Simulation summary

| compound | system | method | remark | result |
|---|---|---|---|---|
| otherwise bare GaN(10-10) | reaction N2H4(g) + H* → N2H3* + H2(g) (exchange with a surface group; the molecule's H atom bonds to the surface group's H atom, and the rest of the molecule stays on the surface) at a surface Ga atom, 1.32 nm² supercell | transition-state theory on rev-vdW-DF2//r2SCAN+rVV10 | not checked against measurements | decadic logarithm of the rate per available site in 1/s, from the gas phase over the barrier, at 1 Torr and 700 °C 2.0; decadic logarithm of the rate per available site in 1/s, from the gas phase over the barrier, at 1 Torr and 900 °C 2.0; decadic logarithm of the rate per available site in 1/s, from the gas phase over the barrier, at 1 Torr and 1100 °C 1.9; log10 of the rate constant in s⁻¹ from the adsorbed state at 700 °C 4.3; log10 of the rate constant in s⁻¹ from the adsorbed state at 900 °C 5.9; log10 of the rate constant in s⁻¹ from the adsorbed state at 1100 °C 7.0 |
| elementary step CH3CH2OH(ad) → CH2CH2OH(ad) + H(ad) on acac-modified Mo(110) (ligand density 2.3 nm⁻²) | 1.75 nm² cell, acac: acetylacetonate | r2SCAN+rVV10//rev-vdW-DF2 | the same calculation in rev-vdW-DF2 missed its lab check on clean surfaces' barriers; the layer has a lower arrangement that the search missed; the clean surface's cell may differ in width | ΔEa,app (covered − clean), with gas-phase reference states 0.19 eV |
| hydroxylated anatase TiO2(001), with 4.7 terminal OH per nm² | reaction O-H* + O-Ti(OH)3* → (O)2Ti(OH)2* + H2O (condensation; following O-H* + TiCl4 → O-TiCl3* + HCl and then O-TiCl3* + H2O → O-TiCl2(OH)* + HCl and then O-TiCl2(OH)* + H2O → O-TiCl(OH)2* + HCl and then O-TiCl(OH)2* + H2O → O-Ti(OH)3* + HCl; the grafted Ti is bonded to two O of the surface), 1.28 nm² cell | r2SCAN+rVV10 | - | d(H–O) at the TS (bond formed) 1.14 Å; d(O–H) at the TS (bond cleaved) 1.34 Å; d(Ti–O) at the TS (bond cleaved) 1.99 Å; lower bound on the TS imaginary frequency 482 cm-1 |
| SiBrI3 adsorbed on the Si-terminated Mo5Si3(110) surface | - | optB88-vdW//rev-vdW-DF2 | the same calculation in rev-vdW-DF2 missed its lab check on binding energies | adsorption Gibbs free energy ΔG_ads(T, p) at T = 200 °C and p = 10 Pa, harmonic approximation -1.15 eV; adsorption Gibbs free energy ΔG_ads(T, p) at T = 300 °C and p = 10 Pa, harmonic approximation -0.87 eV; adsorption Gibbs free energy ΔG_ads(T, p) at T = 400 °C and p = 10 Pa, harmonic approximation -0.60 eV |